Calculations on O solute at an interstitial site of the Σ27 (1 -4 1)/(-11 -4 5) asymmetric boundary in fcc Rh, 35.4° (number 132 of 146 candidate sites, most stable first, ranked by a machine-learned force field, solute areal density 1.09 nm⁻²) with PBEsol (remark: not checked against measurements) yield a segregation energy, E_seg = E(segregated) − E(most stable site in bulk Rh) of -0.20 eV.